DFT results

## interstitial O near the interface of amorphous Al2O3 on amorphous In3GaZn2O8, 1.3 Å into the amorphous Al2O3 from interface 1, bonded to 2 O at charge +2, bonded to 3 Al at charge -2
HSE06 results
remark: one site in one model; includes a wider rearrangement of the stack; not converged with the cell's size; this method missed its lab check
transition level above valence band of amorphous In3GaZn2O8 (+1/0): 1.40 eV
transition level below conduction band of amorphous In3GaZn2O8 (+1/0): 0.86 eV
transition level above valence band of amorphous Al2O3 (+1/0): 1.30 eV
transition level below conduction band of amorphous Al2O3 (+1/0): 4.14 eV

## near-interfacial O_i defect in an a-HfO$_2$/a-In$_3$GaZn$_2$O$_8$ stack, 5.1 Å from interface 1 in a-HfO$_2$, coordinated by 2 Hf and 1 O in the 0 charge state and by 3 Hf in the -2 charge state
HSE06 results
remark: one site in one model; this method missed its lab check
transition level above valence band of amorphous In3GaZn2O8 (0/-2): 1.15 eV
transition level below conduction band of amorphous In3GaZn2O8 (0/-2): 1.12 eV
transition level above valence band of amorphous HfO2 (0/-2): 1.61 eV
transition level below conduction band of amorphous HfO2 (0/-2): 3.94 eV